bare Si(111), with adatoms and rest atoms (2×2), surface Si atom (bonded to 4 Si; 1.8 Å below the surface's top heavy atom; one of 9 alike)
functional: r2SCAN+rVV10
remark: the real surface's full reconstruction is left out
min. Si-Si bond distance: 2.35 Å
length of the longest silicon–silicon bond: 2.41 Å